Simulation summary

compound & symmetry & system & method & remark & result \\
\hline
rhombohedral N$_{3}$ScW & R3c & (10$\bar{1}$4) surface plane & r2SCAN & may be polar & surface formation energy 2.31 J/m² \\
Ti5PtB8 & P-6m2 & element: Pt & r2SCAN & - & γ (most stable face and termination) 1.80 J/m²; work function Φ for the most stable facet and termination 4.29 eV; top-view Pt coverage of the most stable facet 98 % \\
Pd11Ag24As & Cm & - & r2SCAN & - & volume per atom 16.5 Å³/atom \\
Cs6As2Se7 & P21/m & - & HSE06+D3 & - & calculated smallest direct gap 2.07 eV; calculated band gap with SOC 1.97 eV; mass density 4.47 g/cc; E$_{hull}$ (compound itself excluded from the hull) 11 meV/atom \\
rhombohedral AsCdInTe & R3m & - & HSE06 & - & calculated band gap E$_{g}$ 0.38 eV \\
BaRu2Ga9 & P6/mmm & - & r2SCAN & - & modulus of rigidity 39 GPa; E 101 GPa \\
triclinic Nb$_{3}$O$_{20}$V$_{7}$ & P1 & - & r2SCAN & the magnetic order is undecided & net spin moment 0.33 μ_B/atom \\
orthorhombic I$_{3}$OPa & Pnma & (201) surface plane & r2SCAN+rVV10 & - & surface formation energy 0.12 J/m² \\